The reaction Cl(surface) + HF(g) → F(surface) + HCl(g) on Cl-capped Si(100)-(2×1) dimer surface, one Cl per dimer atom, after F substitution of 3.4 Cl per square nanometre (1.18 nm² cell) was studied in RPBE//r2SCAN+rVV10 (remark: r2SCAN+rVV10 missed its lab check on metals), where its mean reaction energy (from zero up to this coverage) equals -0.26 eV and its mean reaction energy (from 1.7 per nm² up to this coverage) equals -0.25 eV.